DFT-PBEsol predicts that Ru2FeAl (Fm-3m) (remark: not the ground state) has an enthalpy of formation of -0.26 eV/atom.
TM gives Ti5Ru3 (P4/mmm) (remark: doubtful: it includes the strain energy of another functional's geometry) an enthalpy of formation of -0.59 eV/atom.
DFT-PBEsol gives Sr2LiO2I (R-3m) an enthalpy of formation of -2.28 eV/atom.
DFT-PBEsol predicts that O3-NaRhO2 (R-3m) has an enthalpy of formation of -1.21 eV/atom.
DFT-HSE06 gives Pt2SiGe2 (R3m) (remark: doubtful: it includes the strain energy of another functional's geometry) an enthalpy of formation of 0.05 eV/atom.
DFT-PBEsol predicts that KMg4PAs2 (P4/mmm) has an enthalpy of formation of -0.62 eV/atom.
MS-B86bl predicts that Ir6ZnAl5 (Cmmm) (remark: doubtful: it includes the strain energy of another functional's geometry) has an enthalpy of formation of -0.89 eV/atom.
DFT-HSE06 predicts that hexagonal Ni2In (P63/mmc) (remark: doubtful: it includes the strain energy of another functional's geometry) has an enthalpy of formation of -0.06 eV/atom.
DFT-r2SCAN gives HfZr4C4P (I4/mmm) an enthalpy of formation of -1.05 eV/atom.
rVV10 gives Sn2S3 (R-3m) an enthalpy of formation of -0.49 eV/atom. Experimentally, Sn2S3 (Pnma) has a formation enthalpy of -263.59 kJ/mol (298 K).
vdW-DF-C09 gives MoAu7 (P-6m2) (remark: doubtful: it includes the strain energy of another functional's geometry) an enthalpy of formation of 0.23 eV/atom.
SCAN+rVV10 predicts that La2InTe (Pmmm) has an enthalpy of formation of -1.16 eV/atom.
WC gives RbAlP (C2/m) an enthalpy of formation of -0.48 eV/atom.
PET-OMat-S (machine-learned potential) predicts that VCu3 (Pm-3m) has an enthalpy of formation of 0.26 eV/atom.
DFT-PBEsol predicts that Ba7AlBi2O2 (I4/mmm) has an enthalpy of formation of -1.34 eV/atom.
DFT (LDA) predicts that CuCNO (P63mc) has an enthalpy of formation of -0.22 eV/atom.